First-principles data

When gaseous AsEt2 (name: diethylarsenic) is calculated with binary-encounter-Bethe (BEB) theory on G0W0 levels//ωB97X-D3(BJ) (remark: not checked against measurements), the total electron-impact ionization cross section at 50 eV is 16.3 Å², the total electron-impact ionization cross section at 70 eV is 16.8 Å², the total electron-impact ionization cross section at 100 eV is 15.9 Å², the total electron-impact ionization cross section at 200 eV is 12.2 Å², the total electron-impact ionization cross section at 500 eV is 6.93 Å² and the total electron-impact ionization cross section at 1000 eV is 4.15 Å². When gaseous SnF (name: tin monofluoride) is calculated with binary-encounter-Bethe (BEB) theory on G0W0 levels//ωB97X-D3(BJ) (remark: not checked against measurements), the total electron-impact ionization cross section at 50 eV is 5.34 Å², the total electron-impact ionization cross section at 70 eV is 5.46 Å², the total electron-impact ionization cross section at 100 eV is 5.21 Å², the total electron-impact ionization cross section at 200 eV is 4.10 Å², the total electron-impact ionization cross section at 500 eV is 2.43 Å² and the total electron-impact ionization cross section at 1000 eV is 1.48 Å². We ran binary-encounter-Bethe (BEB) theory on G0W0 levels//ωB97X-D3(BJ) on gaseous CoCp(CO)2 (name: dicarbonyl(cyclopentadienyl)cobalt) (remark: not checked against measurements) and found that its total electron-impact ionization cross section at 50 eV is 19.3 Å², its total electron-impact ionization cross section at 70 eV is 21.2 Å², its total electron-impact ionization cross section at 100 eV is 21.4 Å², its total electron-impact ionization cross section at 200 eV is 18.2 Å², its total electron-impact ionization cross section at 500 eV is 11.4 Å² and its total electron-impact ionization cross section at 1000 eV is 7.14 Å². When gaseous Si(NMe2)3 (name: tris(dimethylamido)silicon) is calculated with binary-encounter-Bethe (BEB) theory on G0W0 levels//ωB97X-D3(BJ) (remark: not checked against measurements), the total electron-impact ionization cross section at 50 eV is 28.5 Å², the total electron-impact ionization cross section at 70 eV is 29.9 Å², the total electron-impact ionization cross section at 100 eV is 28.9 Å², the total electron-impact ionization cross section at 200 eV is 22.6 Å², the total electron-impact ionization cross section at 500 eV is 13.1 Å² and the total electron-impact ionization cross section at 1000 eV is 7.92 Å². We ran binary-encounter-Bethe (BEB) theory on G0W0 levels//ωB97X-D3(BJ) on gaseous AlH2(NMe3) (name: dihydrido(trimethylamine)aluminium) (remark: not checked against measurements) and found that its total electron-impact ionization cross section at 50 eV is 15.5 Å², its total electron-impact ionization cross section at 70 eV is 15.8 Å², its total electron-impact ionization cross section at 100 eV is 15.0 Å², its total electron-impact ionization cross section at 200 eV is 11.5 Å², its total electron-impact ionization cross section at 500 eV is 6.56 Å² and its total electron-impact ionization cross section at 1000 eV is 3.94 Å². We ran binary-encounter-Bethe (BEB) theory on G0W0 levels//ωB97X-D3(BJ) on gaseous Ni(Me-amd)2 (name: bis(N,N'-dimethylacetamidinato)nickel) (remark: not checked against measurements) and found that its total electron-impact ionization cross section at 50 eV is 34.4 Å², its total electron-impact ionization cross section at 70 eV is 36.7 Å², its total electron-impact ionization cross section at 100 eV is 36.3 Å², its total electron-impact ionization cross section at 200 eV is 29.8 Å², its total electron-impact ionization cross section at 500 eV is 18.2 Å² and its total electron-impact ionization cross section at 1000 eV is 11.2 Å². When gaseous Ir(C4H6) (name: (butadiene)iridium) is calculated with binary-encounter-Bethe (BEB) theory on G0W0 levels//ωB97X-D3(BJ) (remark: not checked against measurements), the total electron-impact ionization cross section at 50 eV is 18.9 Å², the total electron-impact ionization cross section at 70 eV is 19.4 Å², the total electron-impact ionization cross section at 100 eV is 18.5 Å², the total electron-impact ionization cross section at 200 eV is 14.4 Å², the total electron-impact ionization cross section at 500 eV is 8.39 Å² and the total electron-impact ionization cross section at 1000 eV is 5.07 Å². We ran binary-encounter-Bethe (BEB) theory on G0W0 levels//ωB97X-D3(BJ) on gaseous Li(allyl) (name: (allyl)lithium) (remark: not checked against measurements) and found that its total electron-impact ionization cross section at 50 eV is 10.9 Å², its total electron-impact ionization cross section at 70 eV is 11.1 Å², its total electron-impact ionization cross section at 100 eV is 10.4 Å², its total electron-impact ionization cross section at 200 eV is 7.94 Å², its total electron-impact ionization cross section at 500 eV is 4.52 Å² and its total electron-impact ionization cross section at 1000 eV is 2.71 Å². We ran binary-encounter-Bethe (BEB) theory on G0W0 levels//ωB97X-D3(BJ) on gaseous SiCl2(NEt2) (name: dichloro(diethylamido)silicon) (remark: not checked against measurements) and found that its total electron-impact ionization cross section at 50 eV is 22.9 Å², its total electron-impact ionization cross section at 70 eV is 23.9 Å², its total electron-impact ionization cross section at 100 eV is 23.0 Å², its total electron-impact ionization cross section at 200 eV is 17.9 Å², its total electron-impact ionization cross section at 500 eV is 10.3 Å² and its total electron-impact ionization cross section at 1000 eV is 6.19 Å². When gaseous Te(NMe2)2 (name: bis(dimethylamido)tellurium) is calculated with binary-encounter-Bethe (BEB) theory on G0W0 levels//ωB97X-D3(BJ) (remark: not checked against measurements), the total electron-impact ionization cross section at 50 eV is 22.2 Å², the total electron-impact ionization cross section at 70 eV is 23.0 Å², the total electron-impact ionization cross section at 100 eV is 21.9 Å², the total electron-impact ionization cross section at 200 eV is 17.0 Å², the total electron-impact ionization cross section at 500 eV is 9.76 Å² and the total electron-impact ionization cross section at 1000 eV is 5.87 Å². When gaseous SbMe2(NEt2) (name: (diethylamido)dimethylantimony) is calculated with binary-encounter-Bethe (BEB) theory on G0W0 levels//ωB97X-D3(BJ) (remark: not checked against measurements), the total electron-impact ionization cross section at 50 eV is 25.3 Å², the total electron-impact ionization cross section at 70 eV is 26.2 Å², the total electron-impact ionization cross section at 100 eV is 25.0 Å², the total electron-impact ionization cross section at 200 eV is 19.3 Å², the total electron-impact ionization cross section at 500 eV is 11.1 Å² and the total electron-impact ionization cross section at 1000 eV is 6.67 Å². When gaseous TiMe2 (name: dimethyltitanium) is calculated with binary-encounter-Bethe (BEB) theory on G0W0 levels//ωB97X-D3(BJ) (remark: not checked against measurements), the total electron-impact ionization cross section at 50 eV is 11.7 Å², the total electron-impact ionization cross section at 70 eV is 12.1 Å², the total electron-impact ionization cross section at 100 eV is 11.6 Å², the total electron-impact ionization cross section at 200 eV is 9.05 Å², the total electron-impact ionization cross section at 500 eV is 5.28 Å² and the total electron-impact ionization cross section at 1000 eV is 3.19 Å².